{"formula": "Sr", "sg": "Im3̄m", "xc": "PBEsol", "DOS within ~0.2 eV of EF [states/eV per atom]": 1.116}
{"formula": "S2 Se4 Sn3", "sg": "Cm", "xc": "PBE+D3(BJ)", "electron band mass [m_0]": 0.29}
{"formula": "ordered Ta₀.₄Nb₀.₆N", "sg": "P6̄m2", "case": "neutral nitrogen vacancy (V_N) (site 1 of 3), 40-atom cell, μi = μi(pure element)", "xc": "r2SCAN+D3(BJ)-ATM", "defect formation enthalpy ΔHf [eV]": 5.2}
{"formula": "ordered Cd₀.₄Zn₀.₆Se₀.₈Te₀.₂", "sg": "Imm2", "xc": "PET-MAD-S 1.6 (machine-learned potential)", "mean atomic volume [A^3/atom]": 26}
{"formula": "(100) Ge1 N1 Na1 O1 surface", "sg": "Pca2₁", "case": "t_film = 5.6 Å", "xc": "PBEsol", "γ_surf [J m-2]": 1.1}
{"formula": "(110) Al4 Cu1 Pt1 surface", "sg": "Cmme", "case": "t_film = 4.4 Å", "xc": "r2SCAN+rVV10", "DOS within ~0.2 eV of EF [states/eV per atom]": 0.266}
{"formula": "(101̄0) Cl6 Li1 Rb2 Rh1 surface", "sg": "P3̄m1", "case": "t_film = 11.9 Å", "xc": "PBE0@PBE", "conduction band minimum below the vacuum level [eV]": 2.6}
{"formula": "(010) ordered WGe₀.₅Si₁.₅ surface", "sg": "Amm2", "case": "t_film = 4.6 Å", "xc": "LDA", "DOS within ~0.2 eV of EF [states/eV per atom]": 0.836}
{"formula": "ordered Ga₀.₅Al₁.₅O₃", "sg": "Cm", "case": "neutral aluminum vacancy (V_Al) (site 3 of 3), supercell of 30 atoms", "xc": "PBE+D3(BJ)", "total magnetic moment per cell [μ_B]": 3, "largest single-site spin moment (m_max) [μ_B]": 0.661}
{"formula": "Al1 La1 O3", "sg": "Imma", "case": "zirconium on the lanthanum site (Zr_La), substituted fraction x = 1/8", "xc": "PBEsol", "remark": "doubtful", "largest single-site spin moment (m_max) [μ_B]": 0.549}
{"formula": "ordered InAs₀.₈Sb₀.₂", "sg": "I4̄m2", "xc": "revTPSS", "computed ε(lowest unoccupied) − ε(highest occupied) [eV]": 0.000}
{"formula": "Ca1 Cd1 I4", "sg": "P2/m", "case": "2D sheet, 2-layer stack", "xc": "PBE+D3(BJ)", "cleavage energy [J m-2]": 0.2}